First-principles data

At the HSE06+SOC level, valence-band holes in magnesium zirconium titanium nitride Mg3Zr2TiN6 in C2/m, monoclinic shows an absolute Seebeck coefficient S(T = 300 K) at doping level N = 1e+18 cm⁻³ of 522 uV/K, an absolute Seebeck coefficient S(T = 300 K) at doping level N = 1e+19 cm⁻³ of 331 uV/K, an absolute Seebeck coefficient S(T = 300 K) at doping level N = 1e+20 cm⁻³ of 179 uV/K and an absolute Seebeck coefficient S(T = 300 K) at doping level N = 1e+21 cm⁻³ of 74 uV/K.

At the r2SCAN+SOC level, electrons in the conduction band of zinc titanium oxide Zn2Ti3O8 in C2/m, monoclinic shows an absolute Seebeck coefficient S(T = 300 K) at doping level N = 1e+18 cm⁻³ of -569 uV/K, an absolute Seebeck coefficient S(T = 300 K) at doping level N = 1e+19 cm⁻³ of -372 uV/K, an absolute Seebeck coefficient S(T = 300 K) at doping level N = 1e+20 cm⁻³ of -188 uV/K and an absolute Seebeck coefficient S(T = 300 K) at doping level N = 1e+21 cm⁻³ of -68 uV/K.

At the r2SCAN+SOC level, electrons in the conduction band of InBa2SbO6 in Fm-3m, cubic shows an absolute Seebeck coefficient S(T = 300 K) at doping level N = 1e+18 cm⁻³ of -296 uV/K, an absolute Seebeck coefficient S(T = 300 K) at doping level N = 1e+19 cm⁻³ of -122 uV/K and an absolute Seebeck coefficient S(T = 300 K) at doping level N = 1e+20 cm⁻³ of -32 uV/K.

According to r2SCAN+SOC, electrons in the conduction band of lanthanum tin oxide La3SnO6 in Cmc2_1, orthorhombic (remark: The undoped crystal's own electrons and holes change the coefficient by 10 μV/K or more up to 10²⁰ per cm³ at 300 K, up to 10²⁰ at 600 K and up to 10²¹ at 900 K, and the second set's often at heavier doping and lower temperature too. Those values, of which some even have their sign reversed, hang on the gap, and on giving electrons and holes the same relaxation time. r2SCAN can close a real gap. HSE06 gives these bands no gap) has an absolute Seebeck coefficient S(T = 300 K) at doping level N = 1e+18 cm⁻³ of 0 uV/K, an absolute Seebeck coefficient S(T = 300 K) at doping level N = 1e+19 cm⁻³ of -2 uV/K, an absolute Seebeck coefficient S(T = 300 K) at doping level N = 1e+20 cm⁻³ of -14 uV/K and an absolute Seebeck coefficient S(T = 300 K) at doping level N = 1e+21 cm⁻³ of 3 uV/K.

At the r2SCAN+SOC level, electrons in the conduction band of copper indium aluminum selenide Cu2InAlSe4 in I-42m, tetragonal (remark: The undoped crystal's own electrons and holes change the coefficient by 10 μV/K or more up to 10¹⁸ per cm³ at 600 K and up to 10¹⁹ at 900 K, and the second set's often at heavier doping and lower temperature too. Those values hang on the gap, and on giving electrons and holes the same relaxation time. r2SCAN usually makes a gap too narrow. HSE06 gives these bands a gap of 1.14 eV) shows an absolute Seebeck coefficient S(T = 300 K) at doping level N = 1e+18 cm⁻³ of -204 uV/K, an absolute Seebeck coefficient S(T = 300 K) at doping level N = 1e+19 cm⁻³ of -72 uV/K and an absolute Seebeck coefficient S(T = 300 K) at doping level N = 1e+20 cm⁻³ of -29 uV/K.

At the r2SCAN+SOC level, electrons in the conduction band of antifluorite Na2O shows an absolute Seebeck coefficient S(T = 300 K) at doping level N = 1e+18 cm⁻³ of -365 uV/K, an absolute Seebeck coefficient S(T = 300 K) at doping level N = 1e+19 cm⁻³ of -178 uV/K and an absolute Seebeck coefficient S(T = 300 K) at doping level N = 1e+20 cm⁻³ of -52 uV/K.

According to HSE06+SOC, valence-band holes in Pd4TiZrHfAs4 in Pm, monoclinic has an absolute Seebeck coefficient S(T = 300 K) at doping level N = 1e+18 cm⁻³ of 3 uV/K, an absolute Seebeck coefficient S(T = 300 K) at doping level N = 1e+19 cm⁻³ of 3 uV/K, an absolute Seebeck coefficient S(T = 300 K) at doping level N = 1e+20 cm⁻³ of 8 uV/K and an absolute Seebeck coefficient S(T = 300 K) at doping level N = 1e+21 cm⁻³ of 29 uV/K.

At the HSE06+SOC level, electrons in the conduction band of Mg4P6N12Te in I-43m, cubic shows an absolute Seebeck coefficient S(T = 300 K) at doping level N = 1e+18 cm⁻³ of -402 uV/K, an absolute Seebeck coefficient S(T = 300 K) at doping level N = 1e+19 cm⁻³ of -217 uV/K, an absolute Seebeck coefficient S(T = 300 K) at doping level N = 1e+20 cm⁻³ of -107 uV/K and an absolute Seebeck coefficient S(T = 300 K) at doping level N = 1e+21 cm⁻³ of -40 uV/K.

According to r2SCAN+SOC, valence-band holes in silver cadmium gallium selenide AgCd2GaSe4 in I-42m, tetragonal (remark: The undoped crystal's own electrons and holes change the coefficient by 10 μV/K or more up to 10¹⁸ per cm³ at 900 K, and the second set's often at heavier doping and lower temperature too. Those values hang on the gap, and on giving electrons and holes the same relaxation time. r2SCAN usually makes a gap too narrow. HSE06 gives these bands a gap of 1.39 eV) has an absolute Seebeck coefficient S(T = 300 K) at doping level N = 1e+18 cm⁻³ of 476 uV/K, an absolute Seebeck coefficient S(T = 300 K) at doping level N = 1e+19 cm⁻³ of 287 uV/K, an absolute Seebeck coefficient S(T = 300 K) at doping level N = 1e+20 cm⁻³ of 141 uV/K and an absolute Seebeck coefficient S(T = 300 K) at doping level N = 1e+21 cm⁻³ of 63 uV/K.

According to HSE, electrons in the conduction band of TmMgGa intermetallic in P-62m, hexagonal has an absolute Seebeck coefficient S(T = 300 K) at doping level N = 1e+18 cm⁻³ of -16 uV/K, an absolute Seebeck coefficient S(T = 300 K) at doping level N = 1e+19 cm⁻³ of -16 uV/K, an absolute Seebeck coefficient S(T = 300 K) at doping level N = 1e+20 cm⁻³ of -17 uV/K and an absolute Seebeck coefficient S(T = 300 K) at doping level N = 1e+21 cm⁻³ of -15 uV/K.

According to r2SCAN+SOC, valence-band holes in praseodymium bromide PrBr3 in P6_3/m, hexagonal has an absolute Seebeck coefficient S(T = 300 K) at doping level N = 1e+18 cm⁻³ of 606 uV/K, an absolute Seebeck coefficient S(T = 300 K) at doping level N = 1e+19 cm⁻³ of 410 uV/K, an absolute Seebeck coefficient S(T = 300 K) at doping level N = 1e+20 cm⁻³ of 229 uV/K and an absolute Seebeck coefficient S(T = 300 K) at doping level N = 1e+21 cm⁻³ of 89 uV/K.

According to r2SCAN+SOC, electrons in KCuZrS3 in Cmcm (remark: The undoped crystal's own electrons and holes change the coefficient by 10 μV/K or more up to 10¹⁹ per cm³ at 900 K, and the second set's often at heavier doping and lower temperature too. Those values hang on the gap, and on giving electrons and holes the same relaxation time. r2SCAN usually makes a gap too narrow. HSE06 gives these bands a gap of 1.49 eV) has an absolute Seebeck coefficient S(T = 300 K) at doping level N = 1e+18 cm⁻³ of -635 uV/K, an absolute Seebeck coefficient S(T = 300 K) at doping level N = 1e+19 cm⁻³ of -437 uV/K, an absolute Seebeck coefficient S(T = 300 K) at doping level N = 1e+20 cm⁻³ of -243 uV/K and an absolute Seebeck coefficient S(T = 300 K) at doping level N = 1e+21 cm⁻³ of -72 uV/K.